Computed values

compound, space group, theory, nearest neighbours (Fe–F) [Å], nearest neighbours (Tl–F) [Å]
thallium iron fluoride (Tl2FeF5), "P4/mmm, No. 123", r2SCAN+U, 1.92, 2.96